Calculated properties

Na3Au (Fm-3m); PBEsol; density of states N(E) averaged over approximately EF ± 0.2 eV 0.283 states/eV per atom; average electron speed at the Fermi level 8.072 10⁵ m/s; G_Hill 7.45 GPa; Young's modulus (Voigt–Reuss–Hill average) 20.06 GPa; C11 24.30 GPa; C12 20.59 GPa
BiRuO₃ (R3c, #161); MACE-MPA-0 (machine-learned potential); lowest optical-branch frequency at the BZ center (negative for an imaginary mode) 89.61 cm⁻¹